First-principles data

H/Si0.5Ge0.5(100)-(2×1) (1 H per dimer atom) + HCl (1.6 nm⁻²), recoil ejection of SiH2 from the surface, kick along the outward normal to the group SiH2 as a whole, which has 1 Si-Si and 1 Si-Ge bonds to the surface and whose Si lies 1.87 Å below the highest atom, 1.22 nm² cell at 0 K, one trajectory after a recoil of 5.673 eV; r²SCAN molecular dynamics; change in SiH2 height from 0 to 182.15 fs 3.51 Å
H-terminated Si(100)-(2×1) (one H per dimer atom) after addition of 0.8 HCl per nm², recoil ejection of SiH2 from the surface, 6.438 eV of recoil energy imparted along the outward normal to the entire SiH2 moiety, attached via 2 Si–Si bonds with its Si lying 1.78 Å beneath the topmost atom, 1.18 nm² simulation cell, 0 K, single run; r²SCAN molecular dynamics; change in SiH2 height from 0 to 220.36 fs 3.51 Å